DFT results

Formula; System; Method; Remark; Product-state length of the newly formed Cl–Al bond [angstrom]
amorphous Al2O3 bearing 7.2 fluorine atoms per square nanometer; reaction F* + MoOCl4 → Cl* + MoOFCl3, simulation cell cross-section 1.11 nm²; r2SCAN+rVV10; "one patch of a glass that a learned potential made; the slab has a lower form"; 2.11